Computed values

Formula; Space group; System; Method; Mean outward displacement of first-shell atoms from the defect site [angstrom]; Greatest distance moved by any host atom [angstrom]
Nb2BGe; P63/mmc; point defect Vac_{Ge}^{×}, 32-atom cell; DFT-r2SCAN; -0.032; 0.084
TmNi4In; F-43m; neutral In vacancy, 24-atom cell; DFT-PBEsol; -0.008; 0.284
RhAuCu4; F-43m; point defect Vac_{Au}^{×}, 24-atom cell; DFT-r2SCAN; -0.033; 0.072
PtNb2S4Se2; C2/m; point defect Vac_{Nb}^{×}, 27-atom cell; r2SCAN+rVV10; -0.124; 1.495
PdO2F2; P-1; point defect Vac_{F}^{×} (site 2 of 2), 30-atom cell; r2SCAN+rVV10; -0.040; 0.169
NbMo3C2N2; P-6m2; neutral N vacancy, 32-atom cell; DFT-r2SCAN; 0.060; 0.115
Ni2CuAl4; R3m; point defect Vac_{Al}^{×} (site 1 of 4), 28-atom cell; DFT-r2SCAN; 0.001; 0.042
Cu2GeSeTe2; Cmc21; point defect Vac_{Te}^{×}, 36-atom cell; DFT-r2SCAN; 0.302; 0.629
Hf8C3N3S2; P-3m1; point defect Vac_{Hf}^{×} (next to 6 N), 48-atom cell; DFT-r2SCAN; 0.123; 0.148
SrPdSn3; I4mm; point defect Sn_{Pd}^{×}, 25-atom cell; DFT-r2SCAN; 0.210; 0.215
Cd2ZnSSe2; P3m1; neutral Cd vacancy (site 2 of 4), 36-atom cell; DFT-r2SCAN; -0.081; 0.144
Y2LuScO6; P-6m2; neutral O vacancy (next to 3 Sc), 30-atom cell; DFT-r2SCAN; 0.068; 0.068